| compound | space group | method | result | measured |
|---|---|---|---|---|
| orthorhombic TaNb6Sb | No. 38 | r2SCAN meta-GGA | mean Bader basin volume (Ta) 18.9 Å³; mean Bader basin volume (Nb) 17.3 Å³; mean Bader basin volume (Sb) 23.6 Å³ | - |
| orthorhombic La3Gd5O12 | No. 24 | r2SCAN meta-GGA | electrons per atom (filled shells, La 5d) 1.2; band centre from the valence band top (filled shells, La 5d) -1.95 eV; electrons per atom (filled shells, La 4f) 0.2; band centre from the valence band top (filled shells, La 4f) -0.95 eV; electrons per atom (filled shells, Gd 5d) 1.2; band centre from the valence band top (filled shells, Gd 5d) -1.89 eV | - |
| triclinic C18H13NO4 | No. 2 | r2SCAN+rVV10 | hole mass (along [1−10]) 8.6 m_e | - |
| orthorhombic AgNiF3 | No. 63 | r2SCAN+U | largest spin moment within a sphere 1.74 μB; mean spin splitting in the top 1 eV of filled states 0.011 eV; mean spin splitting in the bottom 1 eV of empty states 0.012 eV; best other order less best altermagnet -0.1 meV per magnetic atom | - |
| monoclinic Na4SnSi2Se6 | No. 5 | r2SCAN meta-GGA | electrons per atom (filled shells, Sn 5s) 1.9; band centre from the valence band top (filled shells, Sn 5s) -5.42 eV; electrons per atom (filled shells, Sn 5p) 1.6; electrons per atom (filled shells, Si 3p) 2.4; electrons per atom (filled shells, Se 4p) 4.8; band centre from the valence band top (filled shells, Se 4p) -2.50 eV | - |
| Ra2YbAmO6 | Fm-3m | r2SCAN shifted to the HSE06 gap | onset of direct absorption at 10 per μm 4.28 eV; direct absorption at 589 nm 0.00 per μm; efficiency of an ideal solar cell 0.5 μm thick by direct absorption 2.7 % | - |
| orthorhombic Ca3Pd4Al4 | No. 71 | r2SCAN meta-GGA | bulk modulus 85 GPa | - |
| trigonal MnF3 | No. 150 | r2SCAN+U | electron density of states mass 2.7 m_e; effective density of conduction states at 300 K 1.1e+20 per cm³; distance to the next conduction band of its spin 0.19 eV; distance to the conduction bottom of the other spin 2.65 eV; hole mass 2.5 m_e; hole density of states mass 2.5 m_e | - |
| Zr2Fe2Rh2GaAl | P-4m2 | r2SCAN meta-GGA | electrons per atom (filled shells, Ga 4s) 1.2; band centre from the Fermi level (filled shells, Ga 4s) -7.17 eV; electrons per atom (filled shells, Ga 4p) 2.6; band centre from the Fermi level (filled shells, Ga 4p) -3.08 eV; electrons per atom (filled shells, Al 3p) 2.4; band centre from the Fermi level (filled shells, Al 3p) -3.16 eV | - |
| Na6IF12 | R-3 | r2SCAN meta-GGA | formation energy -2.32 eV/atom | - |
| monoclinic BaBOF3 | No. 14 | r2SCAN meta-GGA | electron density of states mass 0.55 m_e; effective density of conduction states at 300 K 1e+19 per cm³; distance to the next conduction band 0.24 eV; hole mass 7.6 m_e; hole density of states mass 7.9 m_e; effective density of valence states at 300 K 5.6e+20 per cm³ | - |
| C8H5FeNO2S | P-1 | r2SCAN+rVV10 | electrons per atom (filled shells, N 2p) 3.6; band centre from the valence band top (filled shells, N 2p) -2.93 eV; electrons per atom (filled shells, H 1s) 0.7; band centre from the valence band top (filled shells, H 1s) -6.59 eV; electrons per atom (filled shells, Fe 3d) 6.7; band centre from the valence band top (filled shells, Fe 3d) -1.79 eV | - |
| orthorhombic La3YTe6 | No. 58 | HSE06 hybrid DFT | theoretical least direct gap 0.49 eV; theoretical band gap with spin-orbit coupling 0.29 eV; theoretical least direct gap with spin-orbit coupling 0.29 eV | - |
| orthorhombic Fe3Ta2S8 | No. 55 | r2SCAN meta-GGA | states at Fermi level with spin-orbit coupling 0.15 per eV per atom; cohesive energy with spin-orbit coupling 4.82 eV/atom | - |
| tetragonal SrCoN | No. 131 | r2SCAN meta-GGA | interband ε2 (3 eV) 6.2; interband ε2 (5 eV) 4.5 | - |
| 3R-MoSeS | - | r2SCAN+rVV10 | electron density of states mass 2.3 m_e; effective density of conduction states at 300 K 8.8e+19 per cm³; distance to the next conduction band 0.79 eV; hole mass 0.83 m_e; hole density of states mass 0.83 m_e; effective density of valence states at 300 K 1.9e+19 per cm³ | - |
| Y3Se2 | P-3m1 | r2SCAN+rVV10 | interband ε2 (0.5 eV) 50; interband ε2 (0.75 eV) 38; interband ε2 (1 eV) 25; interband ε2 (1.25 eV) 19; interband ε2 (1.5 eV) 17; interband ε2 (2 eV) 11 | - |
| monoclinic YbWN3 | No. 15 | r2SCAN shifted to the HSE06 gap | refractive index at 589 nm (at 17° from a) 2.60; refractive index at 589 nm (at 13° from b) 2.61; refractive index at 589 nm (at 34° from c) 2.71 | - |
| Y9Al3O2 | P-3m1 | r2SCAN meta-GGA | magnetic moment 0.21 μB/atom | - |
| La5Mg4Ga4 | I4/m | r2SCAN meta-GGA | magnetisation 0.076 T; spin polarisation at Fermi level 31 % | - |
| orthorhombic ThRe4Si2 | No. 58 | r2SCAN meta-GGA | plasma frequency 2.00 eV; rms Fermi velocity 2.58 ×10⁵ m/s; resistivity times mean free path 34.7 ×10⁻¹⁶ Ω m²; lowest plasma frequency 1.01 eV; highest plasma frequency 2.98 eV; resistivity times mean free path along best axis 17.0 ×10⁻¹⁶ Ω m² | - |
| tetragonal Ba5Tm8Zn4O21 | No. 87 | r2SCAN shifted to the HSE06 gap | refractive index at long wavelengths 1.97; electronic permittivity 3.88; refractive index at 589 nm 2.00; birefringence at long wavelengths 0.009; birefringence at 589 nm 0.010; Abbe number 44 | - |
| SrP2O6 | P21 | r2SCAN meta-GGA | formation energy -2.72 eV/atom | SrP2O6 (phase not stated): formation enthalpy -587.5 kcal/mol (derived from vapour pressure data, Knudsen effusion) |
| monoclinic ZnMnF4 | No. 14 | r2SCAN+U | elastic constant (C11) 134 GPa; elastic constant (C12) 92.2 GPa; elastic constant (C13) 83.1 GPa; elastic constant (C22) 124 GPa; elastic constant (C23) 90.0 GPa; elastic constant (C33) 162 GPa | - |
| tetragonal Ba2LaTeO6 | No. 87 | r2SCAN meta-GGA | states at the Fermi level per eV per atom of its element (Ba 5d) 0.017; states at the Fermi level per eV per atom of its element (La 5d) 0.16; states at the Fermi level per eV per atom of its element (La 4f) 0.11; states at the Fermi level per eV per atom of its element (Te 5s) 0.72; states at the Fermi level per eV per atom of its element (Te 5p) 0.008; states at the Fermi level per eV per atom of its element (O 2p) 0.23 | - |
| orthorhombic V12Zn3Ge | No. 47 | r2SCAN meta-GGA | formation energy -0.11 eV/atom | - |
| CsK3Cd2Sn2 | Pm | r2SCAN meta-GGA | field gradient Vzz (Cs) -4.71 ×10²¹ V/m²; field gradient's asymmetry (Cs) 0.21; quadrupole coupling size (Cs) 0.391 MHz; highest NQR line (Cs) 0.083 MHz; field gradient Vzz (Cd) -24.6 ×10²¹ V/m²; field gradient's asymmetry (Cd) 0.19 | - |
| trigonal NiRuTeO6 | No. 163 | r2SCAN+U | field gradient Vzz (Ni) -0.48 ×10²¹ V/m²; field gradient's asymmetry (Ni) 0.00; quadrupole coupling size (Ni) 1.89 MHz; highest NQR line (Ni) 0.943 MHz; field gradient Vzz (Ru) 3.24 ×10²¹ V/m²; field gradient's asymmetry (Ru) 0.00 | - |
| tetragonal Sr2Au7Ge | No. 115 | r2SCAN meta-GGA | theoretical band gap with spin-orbit coupling 0.00 eV | - |
| tetragonal Ba2InBi2 | No. 127 | r2SCAN+rVV10 | states at the Fermi level 0.41 per eV per atom | - |
| ZnAu2(SO4)4 | Fdd2 | r2SCAN meta-GGA | electrons per atom (filled shells, Zn 3d) 10; band centre from the valence band top (filled shells, Zn 3d) -3.95 eV; electrons per atom (filled shells, Au 5d) 8.9; band centre from the valence band top (filled shells, Au 5d) -3.33 eV; electrons per atom (filled shells, S 3p) 1.2; band centre from the valence band top (filled shells, S 3p) -6.27 eV | - |
| vacancy-ordered double perovskite Rb2PdI6 | - | HSE06 hybrid DFT | theoretical band gap 0.38 eV | - |